Computed values

Q: What does r2SCAN+D4+SOC give for a freestanding sheet of BiCu (space group Pmma, orthorhombic) (2-layer-thick film)?
A: The electron work function is 3.82 eV.

Task: estimate the PBEsol+DMFT result for Rh5CrMg2B2 (space group P4/mbm, tetragonal) (remark: not the ground state).
Answer: largest persistent d-electron local moment in the paramagnet 2.905 μ_B and maximum short-time (τ = 0) d-shell moment 3.336 μ_B

Task: estimate the LDA result for a substitutional platinum impurity at the rhodium site in L12 Rh3Nb (dopant: Pt, 16.7%) (remark: doubtful: the average over energy may be far from the value at the Fermi level itself, and can even change the other way).
Answer: density of states within about 0.4 eV of the Fermi energy 0.575 states/eV per atom

Task: estimate the HSE06 result for HfFe2PbO6 (space group Amm2, orthorhombic) (remark: not the ground state).
Answer: lattice constant a 6.855 Å, b-axis length 5.884 Å and c lattice constant 8.904 Å

Q: What does r²SCAN give for the (100) facet of AlPt2ScCa (space group I-4m2, tetragonal) (thickness t = 8.3 Å)?
A: The density of states within about 0.2 eV of the Fermi energy is 0.575 states/eV per atom.

Q: What does r2SCAN+SOC give for a neutral La-on-In antisite (next to 2 In and 8 La) in La5In3 (space group C2/c) (32-atom cell, La-rich) (remark: doubtful: it includes the strain energy of another functional's geometry)?
A: The formation energy E_f is -0.10 eV.

Task: estimate the GGA-PBEsol result for the (11-20) facet of VZnLa2O6 (space group R-3, rhombohedral) (thickness t = 11.1 Å) (remark: doubtful: the result may have an error that comes from the set-up or the analysis).
Answer: maximum site-projected spin moment 1.003 μ_B

Q: What does HSE06 give for Zn substituting for Al (site 2 of 2) in BaAl4O7 (space group C2/c) (1 in 8)?
A: The calculated max. energy gap near EF is 4.282 eV, the calculated gap between the highest occupied and lowest unoccupied levels is 0.000 eV, the net spin magnetisation per cell is 1 μ_B and the maximum site-projected spin moment is 0.244 μ_B.

Q: What does HSE06 give for a neutral native oxygen interstitial in MnCsO6At (space group P312, trigonal) (27-site supercell) (remark: doubtful)?
A: The calculated max. energy gap near EF is 2.077 eV.

Q: What does r²SCAN give for a substitutional rubidium impurity at the strontium site (5-fold site) in Sn2Sr3O7 (space group Cmcm, orthorhombic) (substituted fraction x = 1/6)?
A: The substitution energy is 5.26 eV.

Task: estimate the EV93 result for a neutral missing chromium atom in CrBa3O5 (space group I4/mcm, tetragonal) (36-site supercell).
Answer: net spin magnetisation per cell 2 μ_B and maximum site-projected spin moment 0.888 μ_B

Q: What does PET-OMat-S (machine-learned potential) give for V substituting for Fe in bcc Fe (space group Im-3m) (1 in 32)?
A: The substitution energy is -0.60 eV.

Task: estimate the r²SCAN result for CuLa3O6 (space group P2/m, monoclinic).
Answer: hole effective mass mh* harmonically averaged over directions 2.559 m_e

Q: What does BEEF-vdW give for the (001) facet of VTlK2Se4 (space group I-42m, tetragonal) (thickness t = 7.6 Å)?
A: The VBM depth below vacuum is 5.67 eV.

Q: What does N12 give for the (010) facet of Fe5Si (space group Cmmm, orthorhombic) (thickness t = 17.7 Å)?
A: The density of states within about 0.2 eV of the Fermi energy is 0.939 states/eV per atom, the spin polarization ratio near the Fermi energy is 9.26 % and the maximum site-projected spin moment is 2.271 μ_B.

Task: estimate the HSE06 result for the (010) facet of Ag2AsS3 (space group Imm2, orthorhombic) (thickness t = 17.1 Å).
Answer: electron work function 5.78 eV